First-principles data

Task: estimate the GGA-PBEsol result for Ba2CuS3 (P-6) (at 3 GPa).
Answer: largest spin moment on one atom 0.000 μB

Task: estimate the PBE+U result for Gd2Co3Sn5 (Ibam).
Answer: largest spin moment on one atom 6.930 μB

Task: estimate the r²SCAN result for CoTeO4 (P21/c).
Answer: largest spin moment on one atom 2.690 μB

Q: What does GGA-PBE give for RhPt3O8 (P2/m)?
A: The largest spin moment on one atom is 0.313 μB.

Task: estimate the revPBE result for GaVCGe (P3m1) (at p = 4.5 GPa) (remark: doubtful).
Answer: largest spin moment on one atom 0.412 μB

Q: What does HSE06 give for a sheet of VSe2 (+1.5% biaxial strain in its plane) (remark: not the ground state)?
A: The largest spin moment on one atom is 1.322 μB.

Task: estimate the r²SCAN result for Sr3MgCoO6 (R-3c) (collinear AFM, moments changing sign from one (0001) plane to the next).
Answer: largest spin moment on one atom 0.851 μB

Task: estimate the r²SCAN result for Ba2NiSi2O7 (P2_12_12).
Answer: largest spin moment on one atom 1.700 μB